Pd9BiSb2 (P4/mmm, No. 123) was studied in r²SCAN, where its plasma frequency equals 4.22 eV, its rms Fermi velocity equals 3.45 ×10⁵ m/s, its resistivity times mean free path equals 11.2 ×10⁻¹⁶ Ω m², its lowest plasma frequency equals 4.02 eV, its highest plasma frequency equals 4.31 eV and its resistivity times mean free path along best axis equals 10.8 ×10⁻¹⁶ Ω m². Within r²SCAN, Cu2NiSi (I-4m2, No. 119) is found to have a plasma frequency of 7.31 eV, a rms Fermi velocity of 7.62 ×10⁵ m/s, a resistivity times mean free path of 7.10 ×10⁻¹⁶ Ω m², a lowest plasma frequency of 7.05 eV, a highest plasma frequency of 7.81 eV and a resistivity times mean free path along best axis of 6.60 ×10⁻¹⁶ Ω m². FeNi3 (Pnma, No. 62) was studied in r²SCAN, where its plasma frequency equals 5.75 eV, its rms Fermi velocity equals 4.34 ×10⁵ m/s, its resistivity times mean free path equals 9.50 ×10⁻¹⁶ Ω m², its lowest plasma frequency equals 5.36 eV, its highest plasma frequency equals 6.06 eV and its resistivity times mean free path along best axis equals 7.30 ×10⁻¹⁶ Ω m². YAu2Si (Cmcm, No. 63) was studied in r²SCAN, where its plasma frequency equals 3.83 eV, its rms Fermi velocity equals 5.50 ×10⁵ m/s, its resistivity times mean free path equals 19.8 ×10⁻¹⁶ Ω m², its lowest plasma frequency equals 2.94 eV, its highest plasma frequency equals 4.93 eV and its resistivity times mean free path along best axis equals 12.9 ×10⁻¹⁶ Ω m². Within r²SCAN, HfTiCoIr (F-43m, No. 216) is found to have a plasma frequency of 3.54 eV, a rms Fermi velocity of 3.58 ×10⁵ m/s, a resistivity times mean free path of 15.1 ×10⁻¹⁶ Ω m² and a spin polarisation of current of 36 %. Ba3O (Cmme) was studied in r2SCAN+rVV10, where its plasma frequency equals 1.53 eV, its rms Fermi velocity equals 2.36 ×10⁵ m/s, its resistivity times mean free path equals 54.4 ×10⁻¹⁶ Ω m², its lowest plasma frequency equals 0.96 eV, its highest plasma frequency equals 2.06 eV and its resistivity times mean free path along best axis equals 31.2 ×10⁻¹⁶ Ω m². Within r²SCAN, LaZnAsN (R3m, No. 160) is found to have a plasma frequency of 3.26 eV, a rms Fermi velocity of 3.26 ×10⁵ m/s, a resistivity times mean free path of 17.2 ×10⁻¹⁶ Ω m², a lowest plasma frequency of 2.59 eV, a highest plasma frequency of 3.55 eV and a resistivity times mean free path along best axis of 15.7 ×10⁻¹⁶ Ω m². VPt6Ga (P4/mmm) was studied in r²SCAN, where its plasma frequency equals 3.59 eV, its rms Fermi velocity equals 3.44 ×10⁵ m/s, its resistivity times mean free path equals 14.3 ×10⁻¹⁶ Ω m², its lowest plasma frequency equals 2.76 eV, its highest plasma frequency equals 3.94 eV and its resistivity times mean free path along best axis equals 12.3 ×10⁻¹⁶ Ω m². Within r²SCAN, YSc3Zn8 (P3m1, No. 156) is found to have a plasma frequency of 3.02 eV, a rms Fermi velocity of 2.87 ×10⁵ m/s, a resistivity times mean free path of 17.1 ×10⁻¹⁶ Ω m², a lowest plasma frequency of 2.47 eV, a highest plasma frequency of 3.25 eV and a resistivity times mean free path along best axis of 15.5 ×10⁻¹⁶ Ω m². NbPtAu (Cmcm) was studied in r²SCAN, where its plasma frequency equals 4.90 eV, its rms Fermi velocity equals 5.18 ×10⁵ m/s, its resistivity times mean free path equals 11.5 ×10⁻¹⁶ Ω m², its lowest plasma frequency equals 3.49 eV, its highest plasma frequency equals 5.97 eV and its resistivity times mean free path along best axis equals 8.11 ×10⁻¹⁶ Ω m². Within r²SCAN, HfZrC2 (P4/mmm) is found to have a plasma frequency of 3.21 eV, a rms Fermi velocity of 6.45 ×10⁵ m/s, a resistivity times mean free path of 32.4 ×10⁻¹⁶ Ω m², a lowest plasma frequency of 3.15 eV, a highest plasma frequency of 3.32 eV and a resistivity times mean free path along best axis of 29.1 ×10⁻¹⁶ Ω m². Within r²SCAN, WFe2Ir (I-4m2, No. 119) is found to have a plasma frequency of 4.44 eV, a rms Fermi velocity of 3.78 ×10⁵ m/s, a resistivity times mean free path of 10.6 ×10⁻¹⁶ Ω m², a lowest plasma frequency of 4.40 eV, a highest plasma frequency of 4.53 eV and a resistivity times mean free path along best axis of 9.49 ×10⁻¹⁶ Ω m². Within r²SCAN, MgPdSn (Pnma) is found to have a plasma frequency of 4.79 eV, a rms Fermi velocity of 8.05 ×10⁵ m/s, a resistivity times mean free path of 18.2 ×10⁻¹⁶ Ω m², a lowest plasma frequency of 3.86 eV, a highest plasma frequency of 5.95 eV and a resistivity times mean free path along best axis of 12.3 ×10⁻¹⁶ Ω m². Within r²SCAN, Cr3P (I-4, No. 82) is found to have a plasma frequency of 0.61 eV, a rms Fermi velocity of 0.98 ×10⁵ m/s, a resistivity times mean free path of 135 ×10⁻¹⁶ Ω m², a lowest plasma frequency of 0.56 eV, a highest plasma frequency of 0.64 eV and a resistivity times mean free path along best axis of 126 ×10⁻¹⁶ Ω m². Ba2LaAg6 (P6/mmm) was studied in r²SCAN, where its plasma frequency equals 3.74 eV, its rms Fermi velocity equals 4.81 ×10⁵ m/s, its resistivity times mean free path equals 18.7 ×10⁻¹⁶ Ω m², its lowest plasma frequency equals 2.71 eV, its highest plasma frequency equals 4.16 eV and its resistivity times mean free path along best axis equals 16.1 ×10⁻¹⁶ Ω m². Within r²SCAN, Pd9Ge2Bi (P4/mmm, No. 123) is found to have a plasma frequency of 2.93 eV, a rms Fermi velocity of 4.59 ×10⁵ m/s, a resistivity times mean free path of 27.5 ×10⁻¹⁶ Ω m², a lowest plasma frequency of 2.46 eV, a highest plasma frequency of 3.14 eV and a resistivity times mean free path along best axis of 23.7 ×10⁻¹⁶ Ω m².